First-principles data

At the PBEsol ΔSCF on r2SCAN+rVV10 geometries level, a C atom (in C2H6GaO3; bonded to 3 H and Ga) of the adsorbed product of the step O-GaMe2* + O3 → O-GaMe(CH2-OOOH)* (earlier: GaMe3 binds at O-H and loses Me as CH4) on α-cristobalite SiO2(101) with 4.9 single silanols per nm² (coverage 0.61 per nm²) (remark: not checked against measurements; the product may have lower forms) shows a core-level C 1s binding-energy shift (relative to C bonded to 3 H and Ga in gaseous GaMe3) of -0.18 eV.